DFT results

With r²SCAN, we obtain for RbKGdTaO₅ (space group P4/nmm) a density of 6.04 g/cm³, an energy above competing phases of -7 meV/atom and a cohesive energy of 6.00 eV/atom.

Calculations on KBaNb₂Se₆ (potassium barium niobium selenide) (space group P6̄m2) with r2SCAN+rVV10 yield a density of 5.23 g/cm³, an energy above competing phases of 33 meV/atom, a cohesive energy of 4.61 eV/atom and a states at Fermi level of 0.16 per eV per atom.

Calculations on Cs₃SnCl (cesium tin chloride) (space group P6₃/mmc) with PBE yield a magnetic moment of 0.4 μB/atom.

With r²SCAN, we obtain for EuNi₂Pt₃H₃ (europium nickel platinum hydride) (space group P6mm) a computed band gap of 0.0 eV.

Calculations on Mn₂SiO₄ (space group I4̄2d) with a study of an altermagnet's splitting in HSE06 (with r2SCAN+U's k-mesh correction) (remark: from a coarse k-mesh) yield a mean altermagnetic splitting in HSE06 of 0.029 eV.

With r2SCAN+D4, we obtain for ZrH3(BH4) (space group P-43m) a computed least direct gap of 1.69 eV.

With r²SCAN, we obtain for Ca₂ReTcO₆ (calcium rhenium technetium oxide) (space group P2₁/c) a density of 6.57 g/cm³, an energy above competing phases of 8 meV/atom and a cohesive energy of 5.88 eV/atom.

Calculations on LiMoF4 (space group P2/c) with r²SCAN yield a density of 4.60 g/cm³, an energy above competing phases of 16 meV/atom and a cohesive energy of 4.57 eV/atom.

With r2SCAN+rVV10, we obtain for Li2FeTe2 (space group Ibam) a formation energy of -0.7 eV/atom.

With r2SCAN+rVV10, we obtain for SnAs₂S (space group R3m) a volume of 24 Å³/atom.

Calculations on intermetallic ZrMnBe₄ (space group F4̄3m) with r²SCAN yield a formation energy of -0.2 eV/atom.

Calculations on NaCaBiI₆ (sodium calcium bismuth iodide) (space group P312) with vdW-DF-cx yield a formation energy of -1.0 eV/atom.